TbMnSi (P4/nmm)
functional: r2SCAN
mean interband ε2 from 800 to 2500 nm: 24